Simulation summary

Crystal  Space group  System  Functional  Remark  Calculated smallest direct gap [eV]  observed
CaAlSiN3 (CASN)  No. 4  (100)-oriented surface, 4.9 Å film  TASK  doubtful: the result may have an error that comes from the set-up or the analysis  2.998  bulk CaAlSiN3 (Cmc21): optical gap = 5.3 eV (powder, absorption edge, approximate, diffuse reflection)